First-principles data

GGA-PBEsol predicts that Hf5In [P-62m] has a lowest ω_opt(Γ) (< 0 if imaginary) of 76.19 cm-1, an ab-plane electron-phonon resistivity at room temperature of 98.02 μΩ·cm, a phonon-limited resistivity along the c axis at room temperature of 68.94 μΩ·cm, an electron-phonon coupling constant λ of 0.598 and an electronic mean free path at room temperature of 2.750 nm.
HSE gives Zr6NiGa2 [P-62m, no. 189] (at a pressure of 6 GPa) a lowest ω_opt(Γ) (< 0 if imaginary) of 111.2 cm-1.
GGA-PBEsol gives Rb2AlF6 [P-3m1, no. 164] a lowest ω_opt(Γ) (< 0 if imaginary) of 45.98 cm-1.
PET-OMat-S (machine-learned potential) predicts that Zr2CoSi2 [C2/m, no. 12] has a lowest ω_opt(Γ) (< 0 if imaginary) of 126.3 cm-1.
r²SCAN gives Hg2Zn5STe6 [R3m, no. 160] a lowest ω_opt(Γ) (< 0 if imaginary) of 14.98 cm-1.
GGA-PBEsol gives RhNiCuAl3 [Amm2, no. 38] a lowest ω_opt(Γ) (< 0 if imaginary) of 111.3 cm-1.
PET-OMat-S (machine-learned potential) gives Ba2N2I [C2/c, no. 15] a lowest ω_opt(Γ) (< 0 if imaginary) of 51.40 cm-1.
r²SCAN predicts that InAlTe3 [P21/m, no. 11] (using the BiAlTe3 cell parameters) has a lowest ω_opt(Γ) (< 0 if imaginary) of 18.87 cm-1.
r²SCAN gives V5Cu [Cmmm, no. 65] a lowest ω_opt(Γ) (< 0 if imaginary) of 153.7 cm-1.
r2SCAN+D3(BJ) gives TaNbCS2 [C2/m] (on the lattice of TaNbCSe2) a lowest ω_opt(Γ) (< 0 if imaginary) of 96.87 cm-1.
GGA-PBEsol gives TaW3Mo4 [Pmmm] (-0.75% biaxial strain in the (100) plane) a lowest ω_opt(Γ) (< 0 if imaginary) of 100.9 cm-1.
GGA-PBEsol predicts that K2AuAgS2 [C2/m, no. 12] has a lowest ω_opt(Γ) (< 0 if imaginary) of 22.49 cm-1, a ⟨ε_∞⟩ of 4.857 and a n_∞ (orientational average) of 2.204.